{"formula": "near-interface N dangling bond with two Si back bonds for Si3N4 on polar-oriented GaN", "case": "3.3 Å into the amorphous Si3N4 from interface 2, the N face, (000-1), of GaN against Si3N4, total charge 0, reaction: N• + H2 → N-H + H", "xc": "LC-ωPBE", "remark": "one path at one site in one model; the released atom ends up bonded, not free; more than one step, with one saddle converged; not checked against measurements", "energy at the top of the minimum-energy path relative to the unreacted neutral dangling bond and isolated H2 [eV]": 0.90}
{"formula": "threefold-coordinated Ge with two Si and one Ge neighbours and an unpaired dangling bond, near SiO2 on relaxed Si0.5Ge0.5(001)", "case": "0.5 Å into the Si0.5Ge0.5 from interface 2, total charge 0, reaction: Ge• + H2 → Ge-H + H", "xc": "r²SCAN", "remark": "one path at one site in one model; the released atom ends up bonded, not free; the same calculation in HSE06 missed its lab check", "energy at the top of the minimum-energy path relative to the unreacted neutral dangling bond and isolated H2 [eV]": 0.93, "final-state energy relative to the isolated neutral dangling bond and gas-phase H2 [eV]": 0.01, "reaction energy for infinitely separated reactants and products [eV]": 1.35}
{"formula": "an N dangling bond (backed by two Si) near the interface of Si3N4 on the polar faces of Al0.25Ga0.75N", "case": "2.7 Å into the amorphous Si3N4 from interface 1, the metal face, (0001), of Al0.25Ga0.75N against Si3N4, total charge 0, reaction: N• + H2 → N-H + H", "xc": "LC-ωPBE", "remark": "one path at one site in one model; the dangling bond's spin starts on another atom; the released atom ends up bonded, not free; more than one step, with one saddle converged; not checked against measurements", "energy at the top of the minimum-energy path relative to the unreacted neutral dangling bond and isolated H2 [eV]": 1.30}
{"formula": "Si dangling bond (Si_2Ge≡Si•) near the interface between nitrided SiO2 and Si0.75Ge0.25(110) strained to the Si lattice", "case": "0.6 Å into the Si0.75Ge0.25 from interface 1, total charge 0, reaction: Si• + H2 → Si-H + H", "xc": "HISS", "remark": "one path at one site in one model; the released atom ends up bonded, not free; an end point may not be fully relaxed; more than one step, with one saddle converged; the same calculation in HSE06 missed its lab check", "energy at the top of the minimum-energy path relative to the unreacted neutral dangling bond and isolated H2 [eV]": 1.29}
{"formula": "unsaturated Si bond (backing atoms Ge, Ge, Si) in the vicinity of the boundary between HfO2/SiO2 and Si0.75Ge0.25(001) constrained to the Si in-plane lattice parameter", "case": "0.6 Å into the Si0.75Ge0.25 from interface 4, the lower (001) face of Si0.75Ge0.25 against SiO2, total charge 0, reaction: Si• + H2 → Si-H + H", "xc": "HISS", "remark": "one path at one site in one model; the released atom ends up bonded, not free; an end point may not be fully relaxed; more than one step, with one saddle converged; the same calculation in HSE06 missed its lab check", "energy at the top of the minimum-energy path relative to the unreacted neutral dangling bond and isolated H2 [eV]": 1.34}
{"formula": "Si3≡Si• dangling bond near the HfSiO4/Si(001) interface", "case": "0.5 Å into the Si from interface 2, the lower (001) face of Si against HfSiO4, total charge 0, reaction: Si• + H2 → Si-H + H", "xc": "HISS", "remark": "one path at one site in one model; the released atom ends up bonded, not free; an end point may not be fully relaxed; more than one step, with one saddle converged; the same calculation in HSE06 missed its lab check", "energy at the top of the minimum-energy path relative to the unreacted neutral dangling bond and isolated H2 [eV]": 1.18}
{"formula": "three-Al-backed N dangling-bond trap near the Al2O3-on-Al0.25Ga0.75N(0001) interface", "case": "1.1 Å into the Al0.25Ga0.75N from interface 2, the N face, (000-1), of Al0.25Ga0.75N against Al2O3, total charge 0, reaction: N• + H2 → N-H + H", "xc": "HISS", "remark": "one path at one site in one model; the H2 is bound to the site; the released atom ends up bonded, not free; a doubtful saddle; no saddle lies above both ends; not checked against measurements", "energy at the top of the minimum-energy path relative to the unreacted neutral dangling bond and isolated H2 [eV]": 0.66}
{"formula": "near-interface Ga dangling bond backed by three N, SiO2 on GaN(1-100)", "case": "0.7 Å into the GaN from interface 2, total charge 0, reaction: Ga• + H2 → Ga-H + H", "xc": "r2SCAN+rVV10", "remark": "one path at one site in one model; a doubtful saddle; no saddle lies above both ends; not checked against measurements", "energy at the top of the minimum-energy path relative to the unreacted neutral dangling bond and isolated H2 [eV]": 1.18}
{"formula": "As dangling bond (backed by two Ga and one As) near the interface of Al2O3 on As-terminated GaAs(001)", "case": "1.2 Å into the GaAs from interface 1, the upper As-terminated (001) face of GaAs against Al2O3, total charge 0, reaction: As• + H2 → As-H + H", "xc": "HSE", "remark": "one path at one site in one model; the dangling bond's spin starts on another atom; a route with other bond changes is lower; the released atom ends up bonded, not free; not checked against measurements", "energy at the top of the minimum-energy path relative to the unreacted neutral dangling bond and isolated H2 [eV]": 0.60}
{"formula": "a Ge dangling bond (backed by two Ge and one Si) near the interface of SiO2 on relaxed Si0.25Ge0.75(001)", "case": "0.5 Å into the Si0.25Ge0.75 from interface 2, total charge 0, reaction: Ge• + H2 → Ge-H + H", "xc": "RPBE", "remark": "one path at one site in one model; the released atom ends up bonded, not free; more than one step, with one saddle converged; the same calculation in HSE06 missed its lab check", "energy at the top of the minimum-energy path relative to the unreacted neutral dangling bond and isolated H2 [eV]": 1.80}
{"formula": "near-interface Ga dangling bond backed by three N, HfO2 on GaN(0001)", "case": "0.7 Å into the GaN from interface 1, the Ga face, (0001), of GaN against HfO2, total charge 0, reaction: Ga• + H2 → Ga-H + H", "xc": "r2SCAN+rVV10", "remark": "one path at one site in one model; the released atom ends up bonded, not free; a doubtful saddle; no saddle lies above both ends; not checked against measurements", "energy at the top of the minimum-energy path relative to the unreacted neutral dangling bond and isolated H2 [eV]": 0.91}
{"formula": "Si3≡Si• dangling bond near the SiO2/Si(001) interface", "case": "0.7 Å into the Si from interface 2, total charge 0, reaction: Si• + H2 → Si-H + H", "xc": "LC-ωPBE", "remark": "one path at one site in one model; the released atom ends up bonded, not free; an end point may not be fully relaxed; more than one step, with one saddle converged; the same calculation in HSE06 missed its lab check", "energy at the top of the minimum-energy path relative to the unreacted neutral dangling bond and isolated H2 [eV]": 1.16}
{"formula": "N DB with two Ga back bonds and one Al back bond near the SiO2/Al0.25Ga0.75N interfaces on the polar faces", "case": "0.8 Å into the Al0.25Ga0.75N from interface 2, the N face, (000-1), of Al0.25Ga0.75N against SiO2, total charge 0, reaction: N• + H2 → N-H + H", "xc": "LC-ωPBE", "remark": "one path at one site in one model; not checked against measurements", "energy at the top of the minimum-energy path relative to the unreacted neutral dangling bond and isolated H2 [eV]": 0.69, "final-state energy relative to the isolated neutral dangling bond and gas-phase H2 [eV]": -0.20, "reaction energy for infinitely separated reactants and products [eV]": -0.53}
{"formula": "Ge dangling bond with two Ge and one O back bonds near the Ge(001)/HfO2 interface", "case": "0.4 Å into the Ge from interface 2, the lower (001) face of Ge against HfO2, total charge 0, reaction: Ge• + H2 → Ge-H + H", "xc": "HISS", "remark": "one path at one site in one model; the released atom ends up bonded, not free; not checked against measurements", "energy at the top of the minimum-energy path relative to the unreacted neutral dangling bond and isolated H2 [eV]": 0.83, "reaction energy for infinitely separated reactants and products [eV]": 1.36}
{"formula": "a Ge dangling bond (backed by two Ge and one O) near the interface of Al2O3 on Ge(001)", "case": "0.3 Å into the Ge from interface 2, the lower (001) face of Ge against Al2O3, total charge 0, reaction: Ge• + H2 → Ge-H + H", "xc": "r²SCAN", "remark": "one path at one site in one model; the released atom ends up bonded, not free; an end point may not be fully relaxed; more than one step, with one saddle converged; not checked against measurements", "energy at the top of the minimum-energy path relative to the unreacted neutral dangling bond and isolated H2 [eV]": 1.23}
{"formula": "an As dangling bond (backed by one Al, one Ga and one In) near the interface of Al2O3 on As-terminated In0.5Ga0.5As(001)", "case": "1.1 Å into the In0.5Ga0.5As from interface 1, the upper As-terminated (001) face of In0.5Ga0.5As against Al2O3, total charge 0, reaction: As• + H2 → As-H + H", "xc": "HISS", "remark": "one path at one site in one model; the released atom ends up bonded, not free; more than one step, with one saddle converged; not checked against measurements", "energy at the top of the minimum-energy path relative to the unreacted neutral dangling bond and isolated H2 [eV]": 1.21}
{"formula": "N dangling bond (backed by two Si) near the interface of Si2N2O on Si(001)", "case": "4.6 Å into the amorphous Si2N2O from interface 1, total charge 0, reaction: N• + H2 → N-H + H", "xc": "HSE", "remark": "one path at one site in one model; not checked against measurements", "energy at the top of the minimum-energy path relative to the unreacted neutral dangling bond and isolated H2 [eV]": 0.65, "final-state energy relative to the isolated neutral dangling bond and gas-phase H2 [eV]": 0.12, "reaction energy for infinitely separated reactants and products [eV]": -0.12}
{"formula": "dangling bond of C3≡Si• type near the SiO2/4H-SiC(1-100) interface", "case": "0.3 Å into the 4H-SiC from interface 2, total charge 0, reaction: Si• + H2 → Si-H + H", "xc": "RPBE", "remark": "one path at one site in one model; a doubtful saddle; no saddle lies above both ends; the same calculation in HSE06 missed its lab check", "energy at the top of the minimum-energy path relative to the unreacted neutral dangling bond and isolated H2 [eV]": 1.33}
{"formula": "a Ge dangling bond (backed by three Ge) near the interface of GeO2 on Ge(001)", "case": "1.5 Å into the Ge from interface 2, total charge 0, reaction: Ge• + H2 → Ge-H + H", "xc": "RPBE", "remark": "one path at one site in one model; the released atom ends up bonded, not free; not checked against measurements", "energy at the top of the minimum-energy path relative to the unreacted neutral dangling bond and isolated H2 [eV]": 1.34, "reaction energy for infinitely separated reactants and products [eV]": 1.79}
{"formula": "three-Ga-backed N dangling-bond trap near the Al2O3-on-GaN(0001) interface", "case": "1.0 Å into the GaN from interface 2, the N face, (000-1), of GaN against Al2O3, total charge 0, reaction: N• + H2 → N-H + H", "xc": "RPBE", "remark": "one path at one site in one model; no saddle lies above both ends; not checked against measurements", "energy at the top of the minimum-energy path relative to the unreacted neutral dangling bond and isolated H2 [eV]": 0.90}
{"formula": "N dangling bond (backed by two Si) near the interface of Si3N4 on Si(001)", "case": "0.4 Å into the Si from interface 1, total charge 0, reaction: N• + H2 → N-H + H", "xc": "LC-ωPBE", "remark": "one path at one site in one model; the released atom ends up bonded, not free; not checked against measurements", "energy at the top of the minimum-energy path relative to the unreacted neutral dangling bond and isolated H2 [eV]": 1.26, "reaction energy for infinitely separated reactants and products [eV]": 0.00}